Simulation summary

According to r2SCAN, a neutral oxygen vacancy (site 3 of 6) in hafnium zirconium oxide (Hf3ZrO8) (Pmm2, orthorhombic) (24-site supercell, all Δμ = 0 relative to the elemental phases) has a formation enthalpy of 6.66 eV.
According to vdW-DF-C09, a neutral gallium vacancy (site 1 of 2) in Ca-Y-Au-Ga compound CaYAu2Ga4 (Amm2, orthorhombic) (32-site supercell, all Δμ = 0 relative to the elemental phases) (remark: doubtful: it includes the strain energy of another functional's geometry) has a formation enthalpy of 1.55 eV.
According to PBEsol, a neutral In vacancy (site 5 of 6) in In6GaAlP8 (R3m) (48-atom cell, from the pure elements) has a formation enthalpy of 3.99 eV.
According to PBEsol, a neutral Zr vacancy in LiZrNiIn (F-43m) (32-atom cell, from the pure elements) has a formation enthalpy of 1.98 eV.
At the r²SCAN+rVV10 level, a neutral tantalum vacancy in Ta-Mo-Ir-Co compound TaMoIr2Co4 (Amm2, orthorhombic) (32-site supercell, all Δμ = 0 relative to the elemental phases) (remark: doubtful: it includes the strain energy of another functional's geometry) shows a formation enthalpy of 3.84 eV.
At the HSE06 level, a neutral arsenic vacancy (site 1 of 3) in In5GaAs3Sb3 (Cm, monoclinic) (36-site supercell, all Δμ = 0 relative to the elemental phases) (remark: doubtful: it includes the strain energy of another functional's geometry) shows a formation enthalpy of 2.54 eV.
According to OFR2, a neutral Ti interstitial in HfTi4S10 (P-3m1) (60-atom cell, from the pure elements) (remark: doubtful: it includes the strain energy of another functional's geometry) has a formation enthalpy of -2.30 eV.
According to r²SCAN+D3(BJ), a neutral oxygen vacancy in strontium ruthenium aluminum oxide (SrRuAlO6) (P312, trigonal) (27-site supercell, all Δμ = 0 relative to the elemental phases) (remark: doubtful: it includes the strain energy of another functional's geometry) has a formation enthalpy of 0.35 eV.
At the r²SCAN+SOC level, a neutral Nb vacancy (3-fold site) in TaNbC2 (P31m) (36-atom cell, from the pure elements) (remark: doubtful: it includes the strain energy of another functional's geometry) shows a formation enthalpy of 2.62 eV.
According to HSE06, a neutral gallium vacancy in a sheet of GaSF (48-site supercell, all Δμ = 0 relative to the elemental phases) has a formation enthalpy of 6.72 eV.
At the r²SCAN+D3(BJ) level, a neutral lanthanum vacancy (site 1 of 7) in La-Ru-Pt compound La7RuPt4 (Cm, monoclinic) (36-site supercell, all Δμ = 0 relative to the elemental phases) shows a formation enthalpy of 2.37 eV.
At the LDA level, a neutral phosphorus antisite on the mercury site in cesium mercury phosphide (Cs4HgP2) (R-3m, rhombohedral) (28-site supercell, all Δμ = 0 relative to the elemental phases) (remark: doubtful: it includes the strain energy of another functional's geometry) shows a formation enthalpy of 0.68 eV.
According to PBEsol, a neutral hafnium vacancy (site 3 of 3) in Hf-Ta-Ru compound Hf5TaRu6 (Immm, orthorhombic) (24-site supercell, all Δμ = 0 relative to the elemental phases) has a formation enthalpy of 3.46 eV.
According to PBEsol, a neutral lithium vacancy in Li2ZnGeO4 (Pmn2_1, orthorhombic) (32-site supercell, all Δμ = 0 relative to the elemental phases) has a formation enthalpy of 5.42 eV.
According to r²SCAN+rVV10, a neutral lanthanum antisite on the strontium site (site 2 of 2) in sodium strontium lanthanum sulfide (NaSr2LaS4) (P2/m, monoclinic) (32-site supercell, all Δμ = 0 relative to the elemental phases) has a formation enthalpy of -0.07 eV.
At the PBEsol level, the neutral cesium self-interstitial in CsMg4SbBi2 (P4/mmm, tetragonal) (32-site supercell, all Δμ = 0 relative to the elemental phases) (remark: doubtful) shows a formation enthalpy of 2.37 eV.
At the rev-vdW-DF2 level, a neutral zinc vacancy (site 4 of 4) in Zn7Se6Te (Imm2, orthorhombic) (28-site supercell, all Δμ = 0 relative to the elemental phases) (remark: doubtful: it includes the strain energy of another functional's geometry) shows a formation enthalpy of 2.99 eV.
At the r2SCAN level, a neutral nitrogen vacancy in magnesium yttrium tin nitride (Mg2YSnN) (P4/mmm, tetragonal) (30-site supercell, all Δμ = 0 relative to the elemental phases) shows a formation enthalpy of 2.87 eV.
At the HSE06 level, a neutral silicon antisite on the platinum site (site 1 of 2) in scandium hafnium platinum silicide (ScHfPt4Si2) (Amm2, orthorhombic) (32-site supercell, all Δμ = 0 relative to the elemental phases) (remark: doubtful: it includes the strain energy of another functional's geometry) shows a formation enthalpy of 2.31 eV.
At the PBEsol level, a neutral phosphorus vacancy (site 1 of 2) in Ga2PAs (Pmc2_1, orthorhombic) (32-site supercell, all Δμ = 0 relative to the elemental phases) shows a formation enthalpy of 3.05 eV.
According to PET-OMat-S (machine-learned potential), a neutral nitrogen vacancy (next to 3 Ge and 1 Si) in HfGe3Si2N8 (R3m, rhombohedral) (28-site supercell, all Δμ = 0 relative to the elemental phases) has a formation enthalpy of 2.73 eV.
At the r2SCAN level, neutral interstitial lithium in calcium indium gallium fluoride (CaInGaF6) (P312, trigonal) (27-site supercell, all Δμ = 0 relative to the elemental phases) shows a formation enthalpy of -1.36 eV.
At the r²SCAN+D3(BJ) level, a neutral Te interstitial in MgCd5Te6 (R3) (24-atom cell, from the pure elements) shows a formation enthalpy of 1.57 eV.
At the r2SCAN level, a neutral scandium antisite on the aluminum site in scandium indium aluminum nitride (Sc2InAlN4) (P4/mmm, tetragonal) (32-site supercell, all Δμ = 0 relative to the elemental phases) shows a formation enthalpy of -2.23 eV.
At the r2SCAN level, a neutral In vacancy (site 2 of 4) in In2AlAsSb2 (Pm) (24-atom cell, from the pure elements) (remark: doubtful) shows a formation enthalpy of 2.66 eV.
According to r²SCAN+rVV10, a neutral Mn-on-Ga antisite in Mn4ZnGaC2 (P-6m2) (32-atom cell, from the pure elements) has a formation enthalpy of 0.60 eV.
According to LDA, a neutral Zr-on-Ni antisite in ZrNiGe2 (P4/nmm) (32-atom cell, from the pure elements) (remark: doubtful: it includes the strain energy of another functional's geometry) has a formation enthalpy of 0.51 eV.
At the PBEsol level, a neutral silver vacancy in Sc-Rh-Ag compound Sc3Rh2Ag (P4/mmm, tetragonal) (24-site supercell, all Δμ = 0 relative to the elemental phases) (remark: doubtful) shows a formation enthalpy of 1.28 eV.
At the r²SCAN+SOC level, the neutral titanium self-interstitial in titanium molybdenum nitride (Ti5Mo3N4) (Pmm2, orthorhombic) (24-site supercell, all Δμ = 0 relative to the elemental phases) (remark: doubtful: it includes the strain energy of another functional's geometry) shows a formation enthalpy of 4.56 eV.
At the r²SCAN-L level, a neutral calcium vacancy (site 3 of 5) in Sr-Ca compound SrCa11 (P4/mmm, tetragonal) (supercell of 24 atoms, under strontium-rich conditions) (remark: doubtful: it includes the strain energy of another functional's geometry) shows a formation enthalpy of 1.31 eV.
At the HSE06 level, a neutral tin vacancy (next to 3 Ge and 1 Sn) in Sn3Ge3Si10 (Cm, monoclinic) (32-site supercell, all Δμ = 0 relative to the elemental phases) (remark: doubtful: it includes the strain energy of another functional's geometry) shows a formation enthalpy of 2.57 eV.
At the r2SCAN level, a neutral chromium vacancy in Hf-Cr-Mn compound Hf2Cr3Mn (R-3m, rhombohedral) (24-site supercell, all Δμ = 0 relative to the elemental phases) shows a formation enthalpy of 3.28 eV.